Simulation summary

Within PBEsol on HSE06 geometries, a Ga dangling bond (backed by three N) (charge +1; 1.1 Å into the GaN from the interface at the Ga face (0001) of GaN; nearest its centre are Ga at 0.0 Å, N at 1.9 Å and N at 1.9 Å) in a stack of SiO2/GaN (polar faces) (remark: atoms' shifts narrowly missed their lab check; one small model of the interface) is found to have an initial-state Ga 2p binding-energy shift caused by the defect (one atom 2.9 Å from the defect's centre, the higher in value of 2 sorts there) of 0.69 eV, an initial-state Ga 2p binding-energy shift caused by the defect (one atom 3.0 Å from the defect's centre) of 0.57 eV, an initial-state Ga 2p binding-energy shift caused by the defect (mean over 5 atoms 3.2 Å from the defect's centre) of 0.48 eV, an initial-state Ga 2p binding-energy shift caused by the defect (one atom 3.4 Å from the defect's centre) of 0.43 eV, an initial-state O 1s binding-energy shift caused by the defect (one atom 3.4 Å from the defect's centre) of 0.53 eV and an initial-state N 1s binding-energy shift caused by the defect (one atom 3.6 Å from the defect's centre) of 0.41 eV.
Within optB88-vdW//rev-vdW-DF2, atomic O adsorbed on Ru(10-15) precovered with 8.9 CO per nm² (1.35 nm² cell) (remark: the same calculation in rev-vdW-DF2 missed its lab check on clean surfaces; the layer rearranges into a higher form than its reference, and a lower one may exist; the search may have missed a lower arrangement of the layer) is found to have a formation energy (against H2O(g) and H2(g)) of 0.06 eV and a change in adsorption energy from the clean surface (positive if weaker) of 0.89 eV.
Within HISS, interstitial H atom in the vicinity of the a-ZrO2/a-SiO2 interface (d = 1.3 Å from interface 1 into a-SiO2, bonding: 1 O (q = +1), 1 Si (q = -1), EF = VBM of a-ZrO2, reference: molecular H2) (remark: one site in one model; the H stays a proton, with its electrons on the stack's own atoms; not checked against measurements) is found to have a formation energy (charge 0) of 1.93 eV.
Within LDA, Ruddlesden-Popper Sr4Ti3O10 ((001) film clamped to the lattice of SrVO3, space group Cmce, the ideal Ruddlesden-Popper cell's axes a ≤ b, single domain at 0 K and fixed strain) (remark: the same calculation in r2SCAN+rVV10 missed its lab check) is found to have a mean static permittivity of 65.8, a static permittivity normal to the film of 45.0, a static permittivity along a of 76.2, a static permittivity along b of 76.2 and a static permittivity along c of 45.0.
Within HSE06, a selenium-on-oxygen substitution in monoclinic hafnium(IV) oxide (space group #14) (O sublattice position coordinated by 4 Hf atoms, mean separation 2.20 Å, total spin magnetization 0 μB (charge state +4), 1 μB (charge state +3), metastable state of the +3 defect) (remark: it has rearranged away from the named sites; one charge is never the lowest (negative U); such energies were too low in their lab check) is found to have a vertical emission energy if radiative (electron capture at charge +4) of 1.10 eV and a vertical photoionization energy (electron release from charge +3) of 5.25 eV.
Within RPA on r2SCAN's orbitals, an Na atom dissolved interstitially in amorphous Zr2Al2O7 (charge: +1, configurational average over supercells) (remark: not checked against measurements; a learned potential made the glass; from 1 of 2 cells) is found to have a change from r2SCAN in the barrier to migrate 10 Å from its lowest site of 0.11 eV.
Within scalar-relativistic r2SCAN, a single gas-phase pair of neutral Zn atoms (most stable electronic state found within the spin-unrestricted approach) is found to have a net number of unpaired spins (2.2 Å apart) of 0.00, a net number of unpaired spins (2.4 Å apart) of 0.00, a net number of unpaired spins (2.6 Å apart) of 0.00 and a net number of unpaired spins (2.8 Å apart) of 0.00.
A freestanding 0.63 nm thick membrane with (100) surface orientation, made of Mo (molybdenum) (space group #229) (4 monolayers, 300 K, transport along [001], projected onto atomic spheres) was studied in r2SCAN (remark: magnetic here, unlike the bulk, perhaps spuriously; functionals differ widely on its moments), where its share of the ballistic conductance (layer 1 from the top) equals 34.7 % and its share of the ballistic conductance (layer 2 from the top) equals 15.3 %.
solid Co2Sn2(Me)6(C2)(CO)6 (C2 has SMILES [C-]#[C-]) (molecular crystal in the P-1 structure, primitive cell of 2 formula units) was studied in rev-vdW-DF2, where its shortest intermolecular Sn-O contact equals 3.86 Å.
An iridium-on-titanium substitution in anatase (titanium(IV) oxide) was studied in HSE06, where its distance from the Ir atom to its nearest neighbour, O (charge +4) equals 1.77 Å, its displacement of the Ir atom from the lattice site (charge +4) equals 0.10 Å, its distance from the Ir atom to its nearest neighbour, O (charge +3) equals 1.85 Å, its displacement of the Ir atom from the lattice site (charge +3) equals 0.00 Å, its distance from the Ir atom to its nearest neighbour, O (charge +2) equals 1.91 Å and its displacement of the Ir atom from the lattice site (charge +2) equals 0.00 Å.
Within DD-PBE0 on HSE06 geometries, the hydrogen interstitial paired with a vacant oxygen site in HfZrO4 (hafnium zirconate) (space group #7) (polar orthorhombic phase, Hf and Zr in alternate (001) planes, charge -2, spin 1/2, on the O site with 1 Hf and 2 Zr at a mean 2.11 Å, about C1 symmetry, nucleus: H with 2 Zr at 1.99 to 2.10 Å and 1 Hf at 2.02 Å, part of the defect, 1.99 Å from the atom with the most spin) is found to have an isotropic ¹H hyperfine coupling a of -23.2 MHz, an axial ¹H hyperfine coupling b (A∥ = a + 2b) of 8.58 MHz and a net spin on the atom (in its Voronoi cell) of 0.118 electrons.
An In atom (bonded to 5 O; 3.93 Å from the defect) at an O vacancy holding one H (charge -1; as H on metal; the missing O was bonded to 2 In, 1 Ga and 1 Zn; nearest metals Ga at 1.8 Å, In at 1.9 Å, Zn at 2.6 Å, In at 3.0 Å and Ga at 3.6 Å) in amorphous oxide with a metal composition of In:Ga:Zn = 1:3:2 was studied in HSE06 on r2SCAN geometries (remark: such values missed their lab check, which had only other elements; a learned potential made the glass; it may ionize in a larger cell; metals trap two of the electrons, and in HSE06 such forms are almost never as stable as charge +1), where its quadrupole coupling C_Q of ¹¹⁵In equals -212 MHz.